Crystal	Space group	Case	Method	Result	measured
monoclinic CoNiGeSi(100) surface	P21	4.6 Å thick	r2SCAN+rVV10	density of states within about 0.2 eV of the Fermi level 0.643 states/eV per atom	-
Sc6In2GaN9	P-31m	-	DFT-PBE	density 5.487 g/cm³; mean distance to the nearest neighbour 2.239 Å; lattice constant a 5.590 Å; lattice constant c 7.775 Å; mean distance from Ga to its 6 nearest neighbours 2.228 Å; mean distance from In to its 6 nearest neighbours 2.314 Å	-
monoclinic Li2HfWO6	C2	-	HSE06@PBE	computed band gap 5.27 eV	-
rhombohedral FeNiSi4	R-3m	neutral Si vacancy (4-fold site), pure-element reservoirs, 24-atom supercell	DFT-PBE	formation energy 2.08 eV	-
W2MoS6	Cm	-	rVV10	volume 18.5 Å³ per atom	-
tetragonal SnGeS4	I41/a	Al atom occupying a Ge lattice site, 1/10 substitution	PBE+D3(BJ)	lattice constant a 5.119 Å; lattice constant c 21.84 Å; mean distance from the doped site to its 4 nearest neighbours 2.264 Å; change in volume per atom 0.152 %	-
monoclinic AlBNP(010) surface	Cm	6.1 Å thick	PET-OMat-S (machine-learned potential)	surface energy 0.75 J/m²	-
rhombohedral SnSiC2	R3m	In atom occupying a Si lattice site, 1/7 substitution	vdW-DF-C09	computed widest gap near the Fermi level 1.193 eV; computed gap between filled and empty levels 0.000 eV	-
Pt3Ni3Al2	Pmmm	Fe substituting for Al (next to 8 Ni and 4 Pt), under +2.4% of biaxial strain in the (001) plane, 25% Fe	DFT-PBE	density of states within about 0.4 eV of the Fermi level 0.738 states/eV per atom; spin polarisation near the Fermi level -32.44 %; net spin moment of the cell 7.027 μB; largest spin moment on one atom 3.111 μB	-
rock-salt InN	-	Pb atom occupying an In lattice site, 1/16 substitution	DFT-PBEsol	lattice constant a 4.668 Å; mean distance from the doped site to its 6 nearest neighbours 2.399 Å; change in volume per atom 1.800 %	-
monoclinic PdCu2O4	C2/c	neutral O vacancy (site 1 of 2), pure-element reservoirs, 28-atom supercell	MACE-MPA-0 (machine-learned potential)	formation energy 0.67 eV	-
tetragonal CsO2	I4/mmm	(001) surface, 7.1 Å film	MACE-MPA-0 (machine-learned potential)	surface energy 0.17 J/m²	-
h-BN-type MgO(11-20) surface	-	8.8 Å thick	DFT-PBE	electron affinity 2.28 eV	MgO (rocksalt, Fm-3m): electron affinity 0.85 eV (300 K)
monoclinic MgCdZn6O8	Cm	-	DFT-PBEsol	formation energy -1.57 eV per atom	-
L12 Pt3Mn(111) surface	-	6.8 Å thick	DFT-r2SCAN	density of states within about 0.2 eV of the Fermi level 0.822 states/eV per atom; spin polarisation near the Fermi level -15.75 %; largest spin moment on one atom 4.289 μB	-
diamond cubic Si	Fd-3m	Li substituting for Si, 1 in 32	DFT-PBE	lattice constant a 5.483 Å; mean distance from the doped site to its 4 nearest neighbours 2.498 Å; change in volume per atom 0.795 %	-